Calculated properties

Within rev-vdW-DF2, Ru(CH2C(CH)CH2) adsorbed on Al-terminated RuAl(100) precovered with 1.9 tmm per nm² (1.07 nm² cell, tmm: trimethylenemethane) is found to have a shortest bond from adsorbate Ru to surface Al of 2.48 Å, a shortest bond from adsorbate Ru to surface Ru of 2.98 Å, a shortest bond from adsorbate C to surface Al of 2.13 Å, a Ru-C bond length within the adsorbate of 2.06 Å and a longest C-C bond length within the adsorbate of 1.46 Å.